Calculated properties

compound  space group  functional  result
BaCm(PO4)2  C2/c  r²SCAN  P 3p PDOS per atom integrated over occupied states 1.0; occupied P 3p band center relative to the Fermi level -4.94 eV; O 2p PDOS per atom integrated over occupied states 5.0; occupied O 2p band center relative to the Fermi level -2.63 eV
Cs3Ag2PdBr9  P-3m1  r2SCAN+rVV10  Cs 5p PDOS per atom integrated over occupied states 6.0; occupied Cs 5p band center relative to the Fermi level -7.11 eV; Ag 4d PDOS per atom integrated over occupied states 9.7; occupied Ag 4d band center relative to the Fermi level -3.46 eV; Pd 4d PDOS per atom integrated over occupied states 8.7; occupied Pd 4d band center relative to the Fermi level -3.06 eV
AlIrCa2  R3m, rhombohedral  r2SCAN+rVV10  Ir 5d PDOS per atom integrated over occupied states 8.6; occupied Ir 5d band center relative to the Fermi level -2.62 eV; Al 3p PDOS per atom integrated over occupied states 2.4; occupied Al 3p band center relative to the Fermi level -2.98 eV
VNbMg2O6  R3, rhombohedral  r2SCAN+U  Nb 4d PDOS per atom integrated over occupied states 2.5; mean energy of the filled niobium 4d states measured from the valence band edge -5.70 eV; V 3d PDOS per atom integrated over occupied states 3.1; mean energy of the filled vanadium 3d states measured from the valence band edge -2.32 eV; O 2p PDOS per atom integrated over occupied states 5.1; mean energy of the filled oxygen 2p states measured from the valence band edge -4.12 eV